DFT results

hybrid DFT (HSE06) run on monoclinic HfO2, space group P21/c, doped with neodymium (12.5% of cation sites) and containing 3.12% compensating oxygen vacancies, stress-free, one quasi-random Hf28Nd4O62 cell (remark: not checked against measurements; 4f levels left out) finished: calculated band gap (counting any defect levels) = 5.3 eV
r2SCAN+rVV10 run on (31-40)-plane 180° domain wall of wz-AlN, an IDB* with a kink every 3½ cells, whose step moves those kinks, at +4% biaxial strain across the polar axis (remark: not checked against measurements; small changes of the gap are unreliable) finished: calculated band gap (of a single domain, on the supercell's k-mesh) = 4.1 eV, calculated band gap (with the walls, on the supercell's k-mesh) = 4.0 eV, VBM shift relative to a single domain = 0.07 eV, conduction band minimum relative to that of a single domain = -0.03 eV
HSE06 on r2SCAN+rVV10 geometries run on NaCl-type MgO, (001) film at +1% biaxial strain, space group I4/mmm (remark: not checked against measurements) finished: calculated band gap = 6.5 eV
HSE06 on r2SCAN+rVV10 geometries run on polar orthorhombic (Pca21) Hf0.5Zr0.5O2 with Y on 12.5% of the cation sites, Ce on 6.25% of the cation sites and compensating vacancies on 3.12% of the O sites, stress-free, one quasi-random Hf13Zr13Y4Ce2O62 cell, lowest unconstrained path found for polarization reversal in 32 formula units (remark: the polar phase is strongly distorted; a more distorted form of the stress-free polar phase is lower) finished: calculated band gap (at the transition state) = 3.3 eV
HSE06 on r2SCAN+rVV10 geometries run on polar orthorhombic HfO2 (space group 29) with cation-site Yb at 12.5% and compensating O vacancies on 3.12% of the O sublattice, stress-free, one quasi-random Hf28Yb4O62 cell, uniform polarization reversal through the tetragonal structure (remark: 4f levels left out) finished: calculated band gap (at the transition state) = 5.7 eV
HSE06 on r2SCAN+rVV10 geometries run on polar orthorhombic Hf0.5Zr0.5O2 (space group 29) with cation-site Fe at 12.5% and compensating O vacancies on 3.12% of the O sublattice, stress-free, one quasi-random Hf14Zr14Fe4O62 cell, uniform polarization reversal with oxygen crossing the cation planes, through Pbcm (remark: includes an atom's hop to another site; an electronic state is unsure) finished: calculated band gap (at the transition state) = 3.6 eV
DFT (PBEsol) run on non-polar orthorhombic (Pbcn) HfO2 with N on 6.25% of the anion sites and compensating vacancies on 3.12% of the O sites, stress-free, Hf32O58N4 cell (remark: not checked against measurements) finished: calculated band gap (counting any defect levels) = 3.2 eV
DFT (LDA) run on monoclinic (P21/c) HfO2 with Sc on 3.12% of the cation sites and Nb on 3.12% of the cation sites, stress-free, one quasi-random Hf30ScNbO64 cell (remark: not checked against measurements) finished: calculated band gap (counting any defect levels) = 3.0 eV